{"formula": "In₂Pt (311)", "sg": "Fm3̄m", "case": "t_film = 3.8 Å", "xc": "r2SCAN meta-GGA", "avg. NN distance r_NN [Å]": 2.612, "distance between the top and bottom atomic planes of the slab [Å]": 3.266, "min. internuclear distance [Å]": 2.600}
{"formula": "ordered Cd₀.₈Zn₀.₂O (112̄0)", "sg": "R3m", "case": "t_film = 5.2 Å", "xc": "DFT (PBEsol)", "E_surf [J m⁻²]": 0.80}
{"formula": "CuNiLaSi₂", "sg": "I4̄m2", "xc": "HISS", "calculated band gap [eV]": 0.00}
{"formula": "CoMgK₂H₆", "sg": "P3̄", "xc": "r2SCAN meta-GGA", "D(E) averaged from about 0.4 eV below to about 0.4 eV above E_F [states/eV per atom]": 0.280}
{"formula": "Sn₂Ge₂S₃Se₅", "case": "two-dimensional (2D) nanosheet", "xc": "r²SCAN+rVV10", "remark": "doubtful", "ionization potential (IP) [eV]": 6.41}
{"formula": "Sn₂Sc₆N", "sg": "Fm3̄m", "xc": "WC", "D(E) averaged from about 0.4 eV below to about 0.4 eV above E_F [states/eV per atom]": 1.086}
{"formula": "Mo₄Te₅Se₂S", "case": "two-dimensional (2D) nanosheet", "xc": "PET-OMat-S (machine-learned potential)", "mixing energy relative to isostructural Mo₂SeS₃ and Mo₂Te₃Se sheets [meV atom⁻¹]": 1.758}
{"formula": "potassium tetrafluoropalladate(II) (K₂PdF₄)", "sg": "P4/mmm", "case": "Cl(F), substitution level 1/16", "xc": "r2SCAN meta-GGA", "substitutional energy [eV]": 1.57}
{"formula": "Cr₃Ti₃Si₂", "sg": "R32", "xc": "LDA (VWN)", "D(E) averaged from about 0.4 eV below to about 0.4 eV above E_F [states/eV per atom]": 1.201}
{"formula": "HoVO4", "sg": "I41/a", "case": "(001) surface, 5.5 Å film", "xc": "DFT (PBEsol)", "conduction band minimum below the vacuum level [eV]": 5.96}
{"formula": "Cu₄PtTi", "sg": "F4̄3m", "xc": "r2SCAN meta-GGA", "unit cell dimension a [Å]": 6.721}
{"formula": "Pt₂HfMgSb₂", "sg": "I4̄2d", "xc": "r2SCAN meta-GGA", "formation energy [eV atom⁻¹]": -0.96}
{"formula": "IrRh2Pt", "sg": "R-3m", "case": "(11-20) surface, 6.8 Å film", "xc": "HSE06 hybrid DFT", "calculated band gap [eV]": 0.00}
{"formula": "BaAl2S2Se2", "sg": "Cccm", "case": "P substituting for S, 1 in 8", "xc": "r2SCAN meta-GGA", "total magnetic moment per cell [Bohr magnetons]": 1, "max. atomic spin moment m_s [Bohr magnetons]": 0.429}
{"formula": "Ni₂TaHf₃", "sg": "Fmm2", "case": "neutral Ni(Hf) (next to 7 Hf, 4 Ni and 4 Ta), 36-atom supercell, elemental reference states", "xc": "r2SCAN meta-GGA", "defect formation enthalpy ΔH_f [eV]": 0.20}
{"formula": "iron(II,III) oxide (Fe₃O₄)", "sg": "I4₁/amd", "case": "Bi(Fe) (4-fold site), substitution level 1/12", "xc": "HSE06 hybrid DFT", "total magnetic moment per cell [Bohr magnetons]": 51, "max. atomic spin moment m_s [Bohr magnetons]": 4.027}
{"formula": "Al₄CuAg₂Ir (112̄0)", "sg": "P3m1", "case": "t_film = 10.5 Å", "xc": "r²SCAN+SOC", "remark": "doubtful: it includes the strain energy of another functional's geometry", "E_surf [J m⁻²]": 1.38}
{"formula": "MoSi2-type Ti2Pd", "sg": "I4/mmm", "case": "Mg substituting for Pd, 1 in 9", "xc": "DFT (PBEsol)", "D(E) averaged from about 0.4 eV below to about 0.4 eV above E_F [states/eV per atom]": 0.804}
{"formula": "Al₂Ga₄As₃P₃", "sg": "C2", "xc": "r2SCAN meta-GGA", "calculated band gap [eV]": 1.73}
{"formula": "GaRhLa (100)", "sg": "P4/nmm", "case": "t_film = 4.3 Å", "xc": "HSE12s", "calculated band gap [eV]": 0.00}
{"formula": "Ga₃In₃SSe₅", "case": "Pb(Ga) (next to 1 In, 2 S and 1 Se) in a sheet, substitution level 1/9", "xc": "r²SCAN+rVV10", "remark": "doubtful: it includes the strain energy of another functional's geometry", "substitutional energy [eV]": 1.46}
{"formula": "CoCu₄Si₂S₇", "sg": "C2", "xc": "HSE06 hybrid DFT", "remark": "not the ground state", "volume [A^3/atom]": 18.0}
{"formula": "Fe2PtNi", "sg": "R-3m", "case": "(11-20) surface, 5.2 Å film", "xc": "r2SCAN meta-GGA", "net magnetic moment μ [μB per atom]": 1.86}
{"formula": "AlAu (001)", "sg": "P4/nmm", "case": "t_film = 10.5 Å", "xc": "r2SCAN meta-GGA", "E_surf [J m⁻²]": 0.92}
{"formula": "Sn₄ZnRh₂", "sg": "R3̄m", "case": "Cu(Zn), substitution level 1/4", "xc": "r2SCAN meta-GGA", "D(E) averaged from about 0.4 eV below to about 0.4 eV above E_F [states/eV per atom]": 0.396}
{"formula": "HfTi3Ge2Si6", "sg": "C2", "case": "As substituting for Ge (10-fold site), 1 in 6", "xc": "DFT-LDA", "D(E) averaged from about 0.4 eV below to about 0.4 eV above E_F [states/eV per atom]": 0.342}
{"formula": "nickel monosilicide (NiSi)", "sg": "P4/mmm", "case": "(101) slab, t_film = 10.1 Å", "observed": "NiSi (Pnma): work function = 4.82 eV", "xc": "DFT (PBEsol)", "workfunction [eV]": 4.76}
{"formula": "MnCo₄AgTe₇Se", "sg": "R3m", "xc": "MACE-MPA-0 (machine-learned potential)", "volume [A^3/atom]": 22.7}
{"formula": "Sn₃Ge₇Si₂", "sg": "Cm", "xc": "MS2", "remark": "doubtful: the average over energy may be far from the value at the Fermi level itself, and can even change the other way", "D(E) averaged from about 0.4 eV below to about 0.4 eV above E_F [states/eV per atom]": 0.035}
{"formula": "VHfO₄", "sg": "P2₁/c", "xc": "DFT (PBEsol)", "wavenumber of the lowest-lying optical phonon at the Brillouin zone centre (negative if imaginary) [cm^-1]": -55.82}
{"formula": "MgPt6Sn", "sg": "P4/mmm", "case": "neutral Pt vacancy (next to 2 Mg, 8 Pt and 2 Sn), 32-atom cell", "xc": "r2SCAN meta-GGA", "D(E) averaged from about 0.4 eV below to about 0.4 eV above E_F [states/eV per atom]": 0.587}
{"formula": "Zr2Ti3C5", "sg": "Immm", "case": "Sc substituting for Ti (site 2 of 2), 1 in 15", "xc": "HSE06 hybrid DFT", "D(E) averaged from about 0.4 eV below to about 0.4 eV above E_F [states/eV per atom]": 0.118}